InAl2B2As5 in Cm; SevenNet-0+D3(BJ) (machine-learned potential); Hill shear modulus: 28.13 GPa; Young's modulus (Voigt–Reuss–Hill average): 75.38 GPa; ν_VRH: 0.340; Vickers hardness (empirical model): 4.248 GPa; polycrystalline longitudinal elastic wave velocity v_l: 4.882 km s⁻¹; polycrystalline transverse sound velocity: 2.405 km s⁻¹
K2Sn4Se5S3 in P1; PET-MAD-S 1.6 (machine-learned potential); Hill shear modulus: 8.42 GPa; Young's modulus (Voigt–Reuss–Hill average): 21.70 GPa; highest Γ-point phonon frequency of the simulation cell: 356.1 cm-1; formation energy referenced to the Cm phases of KSn2Se4 and KSn2S4: 1.346 meV/atom; ν_VRH: 0.289; polycrystalline longitudinal elastic wave velocity v_l: 2.707 km s⁻¹